* WMo3S4Se4 [Pm], (001) plane strained biaxially by -2%: rev-vdW-DF2 hole mass (harmonic mean over directions) 1.134 m_e, energy relative to the unstrained cell 12.63 meV/atom, mean in-plane stress, positive in tension -5.264 GPa
* ZrCrN2 [P-3m1]: r2SCAN meta-GGA (remark: not the ground state) volume 10.8 Å³/atom
* Ge4SSe2Te [Pm]: DFT-LDA (remark: doubtful) electron effective mass 0.21 m_e
* In2GaAlO6 [R3], under uniaxial strain of +2% in the [0001] direction: SevenNet-l3i5 (machine-learned potential) energy relative to the unstrained cell 2.679 meV/atom, uniaxial stress, positive in tension 3.901 GPa